PET-OMat-S (machine-learned potential) predicts that Nb₈Co₁₂GaSiGe₂ (P3m1) has an atomic volume of 13.2 Å3/atom.

PET-MAD-S 1.6+D3(BJ) (machine-learned potential) gives K₂SBr₃Cl₃ (Fmm2) an atomic volume of 27.2 Å3/atom.

SevenNet-0 (machine-learned potential) predicts that Ba₂Y₂Ge₂O (I4/mmm) has an atomic volume of 28.0 Å3/atom.

PET-OMat-S+D3(BJ) (machine-learned potential) gives RbSrSb (P4/nmm) an atomic volume of 44.2 Å3/atom.

PET-MAD-S 1.6 (machine-learned potential) gives CuSnBiTe₃ (P2₁/m) an atomic volume of 31.7 Å3/atom.

r²SCAN predicts that InGaPAs (P222₁) has an atomic volume of 24.2 Å3/atom.

r²SCAN+D3(BJ) predicts that PtPdSe₂S₂ (C2/m) has an atomic volume of 21.0 Å3/atom.

r²SCAN gives Ba₄SnS₅ (I4/m) an atomic volume of 31.5 Å3/atom.

r²SCAN predicts that Ti2V6C4As3P (Cm) has an atomic volume of 11.9 Å3/atom.

PET-MAD-S 1.6+D3(BJ) (machine-learned potential) predicts that Ag₂CdGeTe₄ (Fmm2) has an atomic volume of 31.7 Å3/atom.

LDA predicts that NiAu (P4/nmm) has an atomic volume of 13.3 Å3/atom.

r²SCAN+rVV10 gives Nb2Pt (P4/nmm) an atomic volume of 17.1 Å3/atom.